Calculated properties

| Compound | Space group | Theory | net spin moment [Bohr magnetons per atom] |
|---|---|---|---|
| FeNi3Zn intermetallic | C2/m, No. 12 | r2SCAN | 0.91 |
| UScTc2 intermetallic | P4/mmm, No. 123 | r2SCAN | 0.06 |